Ga3AuSr3Ge2 [No. 189] | DFT-r2SCAN | Vzz(Au) -5.53 ×10²¹ V/m² | Au quadrupolar asymmetry parameter ηQ 0.00
Cu2Pt4Co [No. 65] | r2SCAN + spin-orbit coupling | orbital magnetic moment of cobalt with spins along the b axis 0.060 μB
C2/m BiSe2(100) on I-42d CuInSe2(110) | r2SCAN+rVV10 with HSE06 band edges | valence band step from CuInSe2 to BiSe2 -0.47 eV | conduction band step from CuInSe2 to BiSe2 -0.46 eV
AuTa3C2 [No. 194], 197Au Mössbauer spectrum | DFT-r2SCAN | quadrupole splitting (QS) at the Au site -4.09 mm/s | Vzz(Au) -38.6 ×10²¹ V/m² | Au quadrupolar asymmetry parameter ηQ 0.00